[PBEsol] MnPd3Ge2 (space group Pnma): mean spin polarisation of a current that phonons alone scatter = 76 %, largest spin polarisation along any direction of a current that phonons alone scatter = 89 %, size of the mean spin polarisation of a current that phonons alone scatter = 76 %, phonon-limited resistivity at 300 K along the best direction = 26.55 μΩ cm
[phonons alone in PBEsol, with the spins held in order, at 300 K] eta-manganese(II) nitride (remark: relaxed again to a volume 13% smaller than its try's): phonon-limited mean free path of electrons at 300 K = 2.3 nm, phonon-limited resistivity at 300 K = 62.27 μΩ cm